OH on pristine WC(0001) with an outermost W layer (molecular adsorption, coverage 1.14 nm⁻²) was studied in rev-vdW-DF2 (remark: at best metastable, as a reacted form is lower in r2SCAN+rVV10), where its min. d(O–W), adsorbate O to surface W equals 2.17 Å.